DFT results

GdRbSe₂ (R3̄m, rhombohedral) was studied in r²SCAN with spin–orbit coupling, where its Gd orbital moment for magnetization along [0.16 0.31 1] equals 0.020 μB and its orbital moment μ_L of Gd for spins parallel to the a axis equals 0.018 μB.
Ga₂TiZr₃ (Cmmm, orthorhombic) was studied in r²SCAN with spin–orbit coupling, where its orbital moment μ_L of Ti for spins parallel to the a axis equals -0.033 μB and its Ti orbital moment for magnetization along the b axis equals -0.033 μB.
VCaSi₂O₆ (C2/c, monoclinic) was studied in r²SCAN with spin–orbit coupling, where its V orbital moment for magnetization along [−0.80 0 1] equals -0.025 μB and its V orbital moment for magnetization along [0.41 0 1] equals -0.025 μB.
Within r²SCAN with spin–orbit coupling, Ni₆VTi (P6̄m2, hexagonal) is found to have an orbital moment μ_L of V for spins parallel to the a axis of 0.006 μB.
AgPd₃Fe₂ (P4/mmm, tetragonal) was studied in r²SCAN with spin–orbit coupling, where its m_L(Fe) with spins along the c direction equals 0.067 μB and its orbital moment μ_L of Fe for spins parallel to the a axis equals 0.056 μB.
MnZr₃Sc₃As₂ (P6̄2m, hexagonal) was studied in r²SCAN with spin–orbit coupling, where its m_L(Sc) with spins along the c direction equals -0.004 μB, its m_L(Zr) with spins along the c direction equals -0.003 μB, its m_L(Mn) with spins along the c direction equals -0.006 μB, its Sc orbital moment for magnetization along [210] equals -0.002 μB, its Zr orbital moment for magnetization along [210] equals -0.005 μB and its Mn orbital moment for magnetization along [210] equals -0.005 μB.
Al₂ZnFe₅ (I4/mmm, tetragonal) was studied in r²SCAN with spin–orbit coupling, where its m_L(Zn) with spins along the c direction equals -0.002 μB, its m_L(Al) with spins along the c direction equals -0.003 μB, its orbital moment μ_L of Zn for spins parallel to the a axis equals -0.002 μB and its orbital moment μ_L of Al for spins parallel to the a axis equals -0.002 μB.
Ir₂MnMo (P4/mmm, tetragonal) was studied in r²SCAN with spin–orbit coupling, where its m_L(Mo) with spins along the c direction equals 0.026 μB, its m_L(Mn) with spins along the c direction equals 0.044 μB, its m_L(Ir) with spins along the c direction equals 0.041 μB, its Mo orbital moment for magnetization along [110] equals 0.013 μB and its Ir orbital moment for magnetization along [110] equals 0.052 μB.
Within r²SCAN with spin–orbit coupling, NiMnSi (Pnma, orthorhombic) is found to have a Mn orbital moment for magnetization along the b axis of 0.015 μB and an orbital moment μ_L of Mn for spins parallel to the a axis of 0.015 μB.
Ir₃Rh₂Cr₃ (Immm, orthorhombic) was studied in r²SCAN with spin–orbit coupling, where its m_L(Rh) with spins along the c direction equals 0.023 μB and its Rh orbital moment for magnetization along the b axis equals 0.031 μB.
V₂TiLi₂O₆ (P1̄, triclinic) was studied in r²SCAN with spin–orbit coupling, where its V orbital moment for magnetization along [1 0.43 0.62] equals -0.035 μB and its V orbital moment for magnetization along [1 0.04 −0.35] equals -0.030 μB.
Within r²SCAN with spin–orbit coupling, SnMnCu₂Se₂S₂ (C2, monoclinic) is found to have a Mn orbital moment for magnetization along [0.55 0 1] of 0.011 μB and a Mn orbital moment for magnetization along the b axis of 0.007 μB.